Computed values

Compound & Space group & Case & Functional & Remark & Result \\
\hline
TaMo2N3 & P-3m1 & at 3 GPa & WC & - & average DOS within approximately ±0.2 eV of the Fermi level 0.560 states/eV per atom \\
orthorhombic Ti3VSi4 & Pmmm, #47 & +2.4% axial strain in the [100] direction & PBE & - & average DOS within approximately ±0.2 eV of the Fermi level 0.671 states/eV per atom \\
Pb2ZrTiO6 & Amm2 & - & PBEsol & - & hole conductivity effective mass (directional harmonic mean) 0.511 m_0 \\
W5Ge3 & P63/mcm & -1% biaxial strain in the (10-10) plane & PBEsol & - & mean atomic volume 15 Å³/atom \\
tetragonal W2Al & P42/mnm, #136 & biaxially strained by -0.5% in the (110) plane & PET-OMat-S (machine-learned potential) & - & mean atomic volume 15 Å³/atom \\
cubic CuV2S4 & Fd-3m, #227 & at 3 GPa & PBEsol & doubtful: the run may have ended in a false, metastable or unconverged electronic or spin state & average DOS within approximately ±0.4 eV of the Fermi level 0.847 states/eV per atom; spin polarization near the Fermi level 50.40 %; maximum local spin moment 1.113 Bohr magnetons \\
ordered Hf0.75Ti0.25S2 & - & sheet & PBEsol & - & VBM depth below vacuum 6.1 eV \\
trigonal Hf4In2CN & P-3m1, #164 & - & PBEsol & - & average DOS within approximately ±0.2 eV of the Fermi level 0.349 states/eV per atom \\